DFT results

rev-vdW-DF2 gives C3H3N7S3 [P-1, triclinic] a volume of 13.5 Å³ per atom.